At the HSE06 on r2SCAN geometries level, interstitial Ti diffusion in hafnium nitride (HfN) [#225] (remark: not checked against measurements; a hybrid on so coarse a k-mesh is unreliable in a metal) shows a migration barrier in all three dimensions of 0.76 eV. At the r2SCAN+rVV10 level, a C atom (in C12H13Ru; bonded to H, 2 C and Ru; C-C 1.44 to 1.52 Å, C-Ru 2.19 Å) of reacted (benzene)(1,3-cyclohexadiene)ruthenium (split into C12H13Ru (on Ru) and H (on Ru)) on bare Ru(0001) slab (coverage = 0.99/nm2) (remark: other products may be lower) shows a C-H bond distance of 1.09 Å and a perpendicular height above the outermost heavy atom of the adsorbate-free substrate of 2.9 Å. According to scalar-relativistic r2SCAN, an isolated pair of neutral Ga and Sn atoms (lowest electronic state found, classical scattering by the repulsive part of the potential, Sn striking Ga at rest, by laboratory energy) (remark: not checked against measurements) has a −(1/N)(dE/dx)_n at E = 270 eV of 562 eV Å², a −(1/N)(dE/dx)_n at E = 811 eV of 1090 eV Å², a −(1/N)(dE/dx)_n at E = 2703 eV of 2010 eV Å² and a −(1/N)(dE/dx)_n at E = 8108 eV of 3170 eV Å². According to ωB97M-V/C-PCM//B3LYP-D4, the aqueous cleavage of the Si-N bond of Si(NH2)3-NH2 (a cluster model of silicon nitride) by water (helped by F⁻) (3 further explicit waters, etchant at 1 mol/L, associative path) (remark: this method missed its lab check; the change with temperature is unreliable; ωB97M-V's Si-N barriers are far below those from measured etch rates) has a log₁₀(k<sub>TST</sub>/s⁻¹) per bond (80 °C, [etchant] = 1 M) of -4.0. At the rev-vdW-DF2 level, the conversion of surface-bound N(CH<sub>3</sub>)<sub>2</sub> and H<sub>2</sub>O into surface-bound HN(CH<sub>3</sub>)<sub>2</sub> and OH on Mo(111) (remark: not checked against measurements) shows a surface reaction energy ΔE, each adsorbate in its own cell of -0.45 eV. At the rev-vdW-DF2 level, substitutional Sb at the Si site 4.4 Å below the Co/Si-terminated CoSi(100) surface shows a height of Sb relative to the top atomic plane of the clean surface of -4.34 Å, a Sb off-centering distance of 0.05 Å, a r(Sb–nearest Co) of 2.43 Å, a r(Sb–nearest Si) of 2.81 Å, a Bader effective charge of Sb of 0.40 e and a greatest distance moved by a host atom of 0.16 Å. According to DFT (r2SCAN), InP [F-43m] (in tension along [111], other stresses relaxed) has a [1-10] lateral strain at a longitudinal tensile strain of 15% of -2.0 %, a [1-10] lateral strain at a longitudinal tensile strain of 16.4% of -2.0 %, a [1-10] lateral strain at a longitudinal tensile strain of 17.5% of -2.0 %, a [1-10] lateral strain at a longitudinal tensile strain of 18.8% of -1.9 % and a [1-10] lateral strain at a longitudinal tensile strain of 20% of -1.8 %. At the transition-state theory on rev-vdW-DF2//r2SCAN+rVV10 level, the reaction [C2H3O2]* + HfCl4 → Cl* + [C2H3O2]HfCl3* at a full inhibitor layer of acetic acid (bound by AcOH + OH* → C2H3O2* + H2O; 5.6 per nm²), less one molecule per cell, on Cu<sub>2</sub>O(100) with 5.6 bridging OH per 100 Å² (model for the native oxide on copper) (supercell area 1.43 nm², p<sub>gas</sub> = 10 Pa) (remark: not checked against measurements; the product can fall back, so it assumes a further step that takes 1 s; with estimated vibrations) shows a log10 of the net turnover frequency in s⁻¹ at 150 °C, neglecting competing reactions of -5.3, a log10 of the net turnover frequency in s⁻¹ at 250 °C, neglecting competing reactions of -4.6 and a log10 of the net turnover frequency in s⁻¹ at 350 °C, neglecting competing reactions of -5.8. At the ωB97M-V//ωB97X-D3(BJ) level, gaseous Ti(OtBu)3 (name: tris(tert-butoxo)titanium) shows a contribution of titanium 3d atomic orbitals to the molecular orbital that loses an electron on vertical ionization of 76 %, a contribution of titanium 4s atomic orbitals to the molecular orbital that loses an electron on vertical ionization of 17 %, a proportion of the orbital losing an electron on vertical ionization that is not described by the free atoms' occupied shells of 5 % and an rms radius of the orbital vacated by ionization without geometry relaxation of 1.2 Å. According to DD-PBE0 on HSE06 geometries, a Re<sub>Si</sub> center in diamond cubic silicon (charge +1, spin 1, about Td symmetry, nucleus: Re with 4 Si at 2.41 Å, part of the defect and with the most spin) has a spin density integrated over the atom's Voronoi cell of 1.480 electrons. At the PBEsol ΔSCF on r2SCAN+rVV10 geometries level, a Hf atom (in C3H11HfO3Si; bonded to 3 O, and to 2 O of the surface) of the adsorbed product of the step Hf-O-H* + SiMe3(NMe2) → Hf-O-SiMe3* + HNMe2 (earlier: HfCl4 binds at O-H and loses Cl as HCl, then H2O replaces the grafted group's Cl with OH, releasing HCl (three times)) on α-cristobalite SiO2(101) with 4.9 single silanols per nm² (coverage 0.61 per nm²) (remark: not checked against measurements; the product may have lower forms; less sure for a transition metal in a compound) shows a Hf 4f7/2 binding energy shift relative to Hf bonded to 4 Cl in gas-phase HfCl<sub>4</sub> of -1.65 eV. At the DFT-PBEsol level, the band of the O-H stretch of OH bonded to three Zn (2 modes per cell) at the reacting site before the step O-H* + SiMe3(NMe2) → O-SiMe3* + HNMe2 on hydroxylated (0001) surface of wurtzite ZnO with 5.6 bridging OH groups per nm² (simulation cell of 1.1 nm²) (remark: the slab has an unscreened polarization field) shows a mean bond length ⟨r⟩ of the stretching bonds of 0.971 Å. At the DFT (r2SCAN) level, SiGe (space group F-43m) doped with 7.3×10²⁰ cm⁻³ B occupying 3.12% of the Ge sublattice (ordered alloy phase, periodic dopants in the neutral charge state, undoped r2SCAN lattice vectors, spin-orbit effects omitted) (remark: the same calculation in HSE06 missed its lab check) shows a conductivity effective mass of the undoped host with the same number of holes in the rigid-band model of 0.317 mₑ and a ħω_p (unscreened, undoped host in the RBA, equal hole density) of 1.78 eV. According to DFT (r2SCAN), the Ge<sub>Al</sub>-H<sub>i</sub> associate in alpha-aluminum oxide [#167] (charge -2, atom: Al with 1 H at 1.72 Å and 6 O at 1.90 to 2.05 Å, 1.7 Å from the defect) has a ground-state Bader charge of Al of 2.52 e and a change in Al Bader charge relative to the perfect crystal of 0.00 e. At the PBEsol + Landauer transport level, the asymmetric 27.8° grain boundary (2 -8 7)/(-10 4 1) (Σ13) in fcc Rh (remark: the same calculation in r2SCAN missed its lab check) shows an AR of 0.382 fΩ m², a 1 − T̄ for electrons incident from the (2 -8 7) grain (T̄ = mean transmission probability) of 46.2 %, a 1 − T̄ for electrons incident from the (-10 4 1) grain (T̄ = mean transmission probability) of 47.6 % and a Landauer–Büttiker conductance per unit area of 1.230 ×10¹⁵ S/m². At the PBE0-D3(BJ)//ωB97X-D3(BJ) level, the gas-phase dissociative ionization e⁻ + GeMe(OH)2 → Ge(OH)2 + CH3⁺ + 2 e⁻ (remark: not checked against measurements) shows a 0 K thermochemical threshold energy of 11.06 eV. According to B2GP-PLYP-D3(BJ)//ωB97X-D3(BJ), the gas-phase dissociative electron attachment e⁻ + AsO2F → AsO2 + F⁻ (remark: not checked against measurements) has a 0 K thermochemical threshold energy of 0.44 eV. At the scalar-relativistic ωB97M-V level, an isolated pair of neutral Sb and Lu atoms (lowest electronic state found, relative to the separate atoms) (remark: not checked against measurements) shows an interaction energy at a separation of 0.9 Å of 434.0 eV, an interaction energy at a separation of 1 Å of 276.5 eV, an interaction energy at a separation of 1.1 Å of 181.3 eV, an interaction energy at a separation of 1.2 Å of 120.6 eV, an interaction energy at a separation of 1.3 Å of 80.43 eV and an interaction energy at a separation of 1.4 Å of 53.36 eV. At the harmonic transition-state theory on optB88-vdW//rev-vdW-DF2 level, the reaction C2H2* → CHC* + H* on Cu(111) (remark: the same calculation in rev-vdW-DF2 missed its lab check on barriers) shows a base-10 logarithm of the forward reaction rate constant in s⁻¹ at 200 °C of -3.1, a base-10 logarithm of the forward reaction rate constant in s⁻¹ at 300 °C of -0.1, a base-10 logarithm of the forward reaction rate constant in s⁻¹ at 400 °C of 1.9, a log10 k<sub>b</sub> (s⁻¹ per site, unit coverages) at 300 °C of 4.1 and a log10 of the reactive uptake coefficient per gas-surface collision at T = 300 °C of -5.5. At the DFT (r2SCAN) level, a Br<sub>i</sub> center in zinc-blende SiGe (ordered phase of the alloy, lowest-energy point on the hopping path) (remark: a rival form or path lies close; not checked against measurements) shows a lowest principal value of the defect elastic dipole, q = -1, Fermi energy at the valence-band maximum (expansion positive) of 5.3 eV, a middle of the three eigenvalues of the elastic dipole P, charge state q = -1, Fermi level pinned at the VBM, P > 0 for expansion of 8.8 eV and a P<sub>max</sub>(q = -1, E<sub>F</sub> = E<sub>VBM</sub>), largest eigenvalue of the elastic dipole tensor (positive = expansion) of 24.5 eV. At the LAK on r2SCAN geometries level, an In atom (bonded to 5 O; 3.42 Å from the defect) at an O vacancy holding one H (charge -1; as H on metal; the missing O was bonded to 1 In, 1 Ga and 2 Zn; nearest metals In at 1.9 Å, Ga at 1.9 Å, Zn at 2.4 Å, Zn at 2.4 Å and Zn at 3.4 Å) in amorphous phase of In-Ga-Zn-O with 2:1:3 cation stoichiometry (remark: such values missed their lab check, which had only other elements; a learned potential made the glass; it may ionize in a larger cell; metals trap two of the electrons, and in HSE06 such forms are almost never as stable as charge +1) shows a ¹¹⁵In C_Q of 253 MHz. According to r2SCAN-D4//ωB97X-D3(BJ), gaseous Sb(NMe2) (name: (dimethylamido)antimony) (remark: the singlet is spin-contaminated, so the true gap may differ much; a ground state's spin is unsure) has a singlet–triplet electronic energy gap (E<sub>S</sub> − E<sub>T</sub>) of 0.12 eV. According to LAK on r2SCAN geometries, an H atom (neighbours Ga at 1.64 Å (which has 3 O), In at 2.02 Å (5 O); nearest O at 2.52 and 2.60 Å; H at 2.21 Å) at an O vacancy holding two H (charge 0; as two H on metals; the missing O was bonded to 1 In and 2 Ga; nearest metals Ga at 1.9 Å, Ga at 2.0 Å, In at 2.2 Å, In at 3.5 Å and Ga at 3.7 Å) in amorphous ternary oxide containing indium and gallium in a mole ratio of 1 to 1 (remark: such values missed their lab check, which had only other elements; a learned potential made the glass) has a ²H quadrupole coupling C_Q (eQV_zz/h) of 0.085 MHz and an EFG asymmetry parameter η of 0.09. At the CCSD(T)//ωB97X-D3(BJ) level, the gas-phase dissociation SiHFClI → SiHFCl + I (remark: not checked against measurements) shows a bond strength (BDE, 0 K) of 3.22 eV.